DFT-LDA run on AlBN2 (space group P-4m2, No. 115), point defect V_{N}^0 (next to 2 Al and 2 B), supercell size: 32 atoms (remark: doubtful) finished: computed largest spacing between adjacent energy levels near the Fermi level = 1.906 eV
HSE06 hybrid DFT run on GaHRbSb (space group P3m1, No. 156), point defect Rb_{i}^0, supercell size: 36 atoms finished: computed largest spacing between adjacent energy levels near the Fermi level = 1.315 eV, computed ε(lowest unoccupied) − ε(highest occupied) = 0.000 eV
RS-DDH run on MgTl2Cl4 (space group C2/m), O substituting for Cl (2-fold site), 8.33% O finished: computed largest spacing between adjacent energy levels near the Fermi level = 2.325 eV, computed ε(lowest unoccupied) − ε(highest occupied) = 2.286 eV, total spin moment per cell = 1 Bohr magnetons, maximum local spin moment = 0.275 Bohr magnetons
HSE06 hybrid DFT run on cadmium mercury zinc sulfide (Cd3Hg2ZnS6) (space group P3m1, No. 156), point defect V_{Hg}^0 (site 2 of 2), supercell size: 48 atoms finished: computed largest spacing between adjacent energy levels near the Fermi level = 1.403 eV, computed ε(lowest unoccupied) − ε(highest occupied) = 0.000 eV
HSE06 hybrid DFT run on LaOPZn (space group R-3m, No. 166) finished: computed largest spacing between adjacent energy levels near the Fermi level = 2.091 eV, computed ε(lowest unoccupied) − ε(highest occupied) = 2.091 eV [experiment: LaOPZn (phase not stated): optical gap 1.7 eV (direct allowed; weak absorption tail below 3 eV, assigned with bulk data and calculations, optical absorption)]
HISS run on AsBaO5Sc (space group C2/c, No. 15), point defect V_{Sc}^0, supercell size: 32 atoms finished: computed largest spacing between adjacent energy levels near the Fermi level = 3.021 eV, computed ε(lowest unoccupied) − ε(highest occupied) = 0.527 eV, total spin moment per cell = 3 Bohr magnetons, maximum local spin moment = 0.844 Bohr magnetons
HSE06 hybrid DFT run on indium aluminum nitride (In3AlN4) (space group Pc, No. 7), point defect V_{N}^0 (site 3 of 4), supercell size: 32 atoms finished: computed largest spacing between adjacent energy levels near the Fermi level = 2.208 eV, computed ε(lowest unoccupied) − ε(highest occupied) = 0.000 eV
DFT-LDA run on Ge2Si5 (space group Cm) finished: computed largest spacing between adjacent energy levels near the Fermi level = 0.498 eV, computed ε(lowest unoccupied) − ε(highest occupied) = 0.498 eV